First-principles data

Q: What does r2SCAN give for ScFeC2 (space group P4/nmm)?
A: The shear elastic modulus is 98 GPa and the E-modulus is 249 GPa.

Task: estimate the r2SCAN result for magnesium zirconate (MgZrO3) (space group R3c).
Answer: LTC in the direction of easiest heat flow at room temperature from the phonon Boltzmann equation at the r2SCAN level 11.27 W/(m K)

Q: What does r2SCAN give for Sc2BiTe (space group Pbcm)?
A: The crystal density is 6.62 g/cc, the energy relative to the most stable decomposition products is -17 meV per atom, the cohesive energy E_c is 4.26 eV per atom and the Fermi-level density of states is 0.50 per eV per atom.

Task: estimate the DD-r2SCANH with spin-orbit coupling result for Mg2CdZnS4 (space group I-42m).
Answer: calculated energy band gap 4.29 eV

Task: estimate the HSE06 result for CuGeON (space group Pmc21).
Answer: HSE06 BTE lattice thermal conductivity κ_L in the best-conducting direction at room temperature 32.20 W/(m K) and relative increase in HSE06 κ_ph at room temperature with all elements monoisotopic 4.8 %

Q: What does r2SCAN give for Fe4Pd5 (space group I4/mmm)?
A: The crystal density is 9.99 g/cc, the energy relative to the most stable decomposition products is 41 meV per atom, the cohesive energy E_c is 4.44 eV per atom and the Fermi-level density of states is 0.86 per eV per atom.

Q: What does isotropic Eliashberg theory in r2SCAN give for HfZr2Ge2 (space group P4/mbm)?
A: The isotropic Eliashberg T_c (r2SCAN) is 0.5 K.

Q: What does r2SCAN+rVV10 give for Zn2Te3O8 (space group C2/c)?
A: The shear elastic modulus is 24 GPa and the E-modulus is 64 GPa.

Q: What does r2SCAN give for Ba2PrOsO6 (space group C2/m) (remark: 4f moments left out)?
A: The net magnetization is 0.00 μ_B/atom.

Q: What does r2SCAN give for the CsCl-type ScAu (221) surface?
A: The surface formation energy is 1.33 J m⁻².

Measurements on BaAg2GeS4 (I-42m) find a density of 4.93 g/cm³ (tetragonal, calculated from X-ray cell).
Task: estimate the r2SCAN+rVV10 result for BaAg2GeS4 (space group I-42m).
Answer: crystal density 4.95 g/cc, energy relative to the most stable decomposition products -31 meV per atom and cohesive energy E_c 4.04 eV per atom

Task: estimate the r2SCAN, from the optical spectrum result for Y4ZrN5 (space group I4/m).
Answer: intraband plasma energy ħω_p 4.03 eV

Q: What does r2SCAN give for TmMn6Sn6 (space group P6/mmm) (remark: 4f moments left out)?
A: The largest atomic magnetic moment is 3.62 Bohr magnetons, the saturation magnetisation μ_0M_s is 0.00 T, the magnitude of the spin polarisation P at the Fermi energy is 0.00 % and the energy advantage of parallel spin alignment over the best alternative arrangement is -6 meV per magnetic atom.

Q: What does r2SCAN give for TiSn2 (space group Fddd)?
A: The enthalpy of formation is -0.21 eV per atom.

Q: What does r2SCAN+rVV10 give for Cs3B3Se10 (space group P-1)?
A: The crystal density is 4.45 g/cc, the energy relative to the most stable decomposition products is -5 meV per atom and the cohesive energy E_c is 3.68 eV per atom.

Task: estimate the r2SCAN result for Ga4AsP3 (space group P-43m).
Answer: LTC in the direction of easiest heat flow at room temperature from the phonon Boltzmann equation at the r2SCAN level 50.25 W/(m K)

Q: What does Boltzmann equation in r2SCAN give for GaGeO3 (space group P-31m)?
A: The ratio of coherence conductivity κ_c to total lattice thermal conductivity κ_L at room temperature (BTE with the r2SCAN functional) is 2.00 %, the max-to-min anisotropy ratio of the phonon thermal conductivity at room temperature from r²SCAN BTE calculations is 1.49, the 300 K lattice thermal conductivity (LTC) in the lowest-κ direction from r2SCAN Boltzmann transport calculations is 20.11 W/(m K), the mean relative spectral width of the phonon modes at room temperature from Boltzmann transport theory at the r²SCAN level is 1.30 % and the lattice thermal conductivity (κ_xx + κ_yy + κ_zz)/3 at room temperature in r2SCAN is 26.74 W/(m K).

Q: What does perturbation theory (r2SCAN) give for Zn3BeTe4 (space group P-43m)?
A: The optical dielectric constant (AMSET input) is 7.6.

Task: estimate the r2SCAN with the gap of HSE06, with independent particles result for copper magnesium tin selenide (Cu2MgSnSe4) (space group I-4).
Answer: maximum refractive index over all polarization directions at a wavelength of 1550 nm 3.17

Q: What does r2SCAN give for Ce2NiPtSn2 (space group Pmc21)?
A: The crystal density is 9.44 g/cc, the energy relative to the most stable decomposition products is 30 meV per atom, the cohesive energy E_c is 5.00 eV per atom and the Fermi-level density of states is 0.93 per eV per atom.

Task: estimate the HSE06 result for KIn5S8 (space group C2/m).
Answer: calculated energy band gap 2.39 eV

Q: What does r2SCAN give for the UIr2Ge2 (113) surface (space group P4/nmm)?
A: The E_vac − E_F is 4.07 eV.

Task: estimate the r2SCAN result for sigma-phase Nb2Al.
Answer: line resistivity at 8 nm linewidth and 300 K (square cross-section, r2SCAN with any spin-orbit coupling correction) 143.1 μΩ·cm, r2SCAN Drude scattering time τ of electrons at room temperature, including any SOC correction 8.1 fs, Ziman resistivity ρ_e-ph at T = 77 K (r²SCAN plus SOC correction, if any) 16.96 μΩ·cm, Drude plasma frequency from r2SCAN, SOC-corrected where applicable 2.22 eV, temperature coefficient of the phonon-limited resistivity at room temperature 0.369 % per K and resistivity anisotropy ρ_max/ρ_min (r2SCAN, with any spin-orbit correction) 1.05

Task: estimate the r2SCAN result for Cd3ZnS4 (space group I-42m).
Answer: crystal density 4.64 g/cc, energy relative to the most stable decomposition products 9 meV per atom and cohesive energy E_c 2.91 eV per atom

Task: estimate the r2SCAN result for the Zr6ZnIn5 (010) surface (space group Cmmm).
Answer: E_vac − E_F 4.00 eV

Q: What does isotropic Eliashberg theory in r2SCAN give for TiVB4 (space group P6/mmm)?
A: The r2SCAN superconducting transition temperature from isotropic Eliashberg theory including any spin-orbit correction is 0.0 K.

Task: estimate the r2SCAN result for YTa2Ru3 (space group P4/mmm).
Answer: shear elastic modulus 87 GPa and E-modulus 225 GPa

Task: estimate the AMSET without the carriers' screening of phonons (r2SCAN's bands fitted to HSE06's, with spin-orbit coupling) result for CuCdAuSiTe4 (space group I-4).
Answer: AMSET-calculated hole mobility μ_h at 600 K 72 cm² V⁻¹ s⁻¹, maximum p-type power factor at 600 K from AMSET 21.9 μW/(cm K²), thermoelectric power from AMSET for 10¹⁹ holes/cm³ at 600 K 340 μV K⁻¹, maximum p-type thermoelectric figure of merit at 600 K (assumed κ_L) 0.78, second-best-axis μ_p at 600 K computed with AMSET 66 cm² V⁻¹ s⁻¹ and polar optical phonon scattering rate of holes in the pure crystal at 600 K 52.0 per ps

Q: What does r2SCAN+rVV10 give for Fe7Co (space group Im-3m)?
A: The largest atomic magnetic moment is 2.81 Bohr magnetons, the saturation magnetisation μ_0M_s is 2.57 T, the magnitude of the spin polarisation P at the Fermi energy is 65 % and the energy advantage of parallel spin alignment over the best alternative arrangement is 180 meV per magnetic atom.

Q: What does r2SCAN give for AlSiCN (space group P3m1)?
A: The enthalpy of formation is -0.93 eV per atom.

Task: estimate the r2SCAN+rVV10 result for the AuSe4S2Br2 (111) surface (space group P-1).
Answer: surface formation energy 0.20 J m⁻²

Task: estimate the PBEsol result for the ScNi2Al (110) surface (space group Fm-3m) (no spin).
Answer: E_vac − E_F 3.96 eV